First-principles data

Compound; Symmetry; Method; Remark; Computed widest gap near the Fermi level [eV]; Computed gap between filled and empty levels [eV]
MnWO4; Cmcm; optPBE-vdW; not the ground state; 1.326; 1.326